a-InGaZnO4 at a low density of 5.24 g/cm³, O atom (bonded to 1 In, 2 Ga and 1 Zn; 3.92 Å from the defect) at an O vacancy holding one H (charge -1; as H on metal; the missing O was bonded to 2 In and 2 Zn; nearest metals In at 1.5 Å, In at 2.1 Å, Zn at 2.5 Å, Zn at 2.6 Å and Ga at 3.9 Å) | r2SCAN (remark: such values missed their lab check; a learned potential made the glass; metals trap two of the electrons, and in HSE06 such forms are almost never as stable as charge +1) | ¹⁷O C_Q 2.73 MHz | EFG asymmetry parameter η 0.76